Calculated properties

We ran DFT (r2SCAN) on Nb2PdIn in Pmma and found that its modulus of elasticity in shear is 50 GPa and its Young's modulus E is 134 GPa.
We ran DFT (r2SCAN) on orthorhombic ordered In₀.₂Al₀.₈Sb in No. 44 and found that its modulus of elasticity in shear is 30 GPa and its Young's modulus E is 76 GPa.
We ran DFT (PBEsol) on Cu2HgSnTe4 in I-42m and found that its modulus of elasticity in shear is 19 GPa and its Young's modulus E is 52 GPa.
When cubic Sc₄C₃ in No. 220 is calculated with DFT (PBEsol), the modulus of elasticity in shear is 76 GPa and the Young's modulus E is 189 GPa.
When tetragonal Ni₂LaGe₃ in No. 139 is calculated with DFT (r2SCAN), the modulus of elasticity in shear is 59 GPa and the Young's modulus E is 151 GPa.
We ran r²SCAN+rVV10 on Li6Mg in R-3 and found that its modulus of elasticity in shear is 5 GPa and its Young's modulus E is 13 GPa.
When L12 InLa₃ is calculated with DFT (PBEsol), the modulus of elasticity in shear is 21 GPa and the Young's modulus E is 54 GPa.
When tetragonal AcNaS₂ in No. 141 is calculated with DFT (r2SCAN), the modulus of elasticity in shear is 24 GPa and the Young's modulus E is 60 GPa.
When Ba2GeN in P21/c is calculated with DFT (r2SCAN), the modulus of elasticity in shear is 12 GPa and the Young's modulus E is 31 GPa.
When monoclinic ordered Hg₀.₁₂₅Zn₀.₈₇₅PSeS₂ in No. 5 is calculated with r²SCAN+D4, the modulus of elasticity in shear is 16 GPa and the Young's modulus E is 40 GPa.
We ran r²SCAN+rVV10 on double perovskite lanthanum zinc titanate and found that its modulus of elasticity in shear is 75 GPa and its Young's modulus E is 196 GPa.
When alpha-silver vanadium trioxide in No. 15 is calculated with r²SCAN+U, the modulus of elasticity in shear is 10 GPa and the Young's modulus E is 27 GPa.
We ran DFT (r2SCAN) on orthorhombic Ho₃SbO₇ in No. 63 and found that its modulus of elasticity in shear is 100 GPa and its Young's modulus E is 254 GPa.
We ran DFT (r2SCAN) on hexagonal Ta₇ErO₁₉ in No. 188 and found that its modulus of elasticity in shear is 60 GPa and its Young's modulus E is 163 GPa.
We ran DFT (r2SCAN) on hexagonal In₂Pt₃ in No. 194 and found that its modulus of elasticity in shear is 64 GPa and its Young's modulus E is 167 GPa.
When hexagonal BaGe₃ in No. 194 is calculated with r²SCAN+rVV10, the modulus of elasticity in shear is 20 GPa and the Young's modulus E is 51 GPa.
We ran DFT (r2SCAN) on monoclinic Cu2SiS3 in Cc and found that its modulus of elasticity in shear is 39 GPa and its Young's modulus E is 103 GPa.
When ScAl3N4 in Pm is calculated with r²SCAN+rVV10, the modulus of elasticity in shear is 92 GPa and the Young's modulus E is 238 GPa.
When orthorhombic Au₂BaSiSe₄ in No. 23 is calculated with r²SCAN+rVV10, the modulus of elasticity in shear is 11 GPa and the Young's modulus E is 30 GPa.
We ran DFT (r2SCAN) on monoclinic Sc₆SiS₄ in No. 12 and found that its modulus of elasticity in shear is 56 GPa and its Young's modulus E is 139 GPa.
We ran r²SCAN+U on orthorhombic Fe₄O₅ in No. 63 and found that its modulus of elasticity in shear is 65 GPa and its Young's modulus E is 176 GPa.
When monoclinic lanthanum stannate (La₂Sn₂O₇) in No. 14 is calculated with r²SCAN+rVV10, the modulus of elasticity in shear is 40 GPa and the Young's modulus E is 94 GPa.
When cubic thallium tantalum selenide (Tl₃TaSe₄) in No. 217 is calculated with DFT (r2SCAN), the modulus of elasticity in shear is 7 GPa and the Young's modulus E is 18 GPa.
When orthorhombic Fe₃HoGe₂ in No. 62 is calculated with DFT (r2SCAN), the modulus of elasticity in shear is 62 GPa and the Young's modulus E is 157 GPa.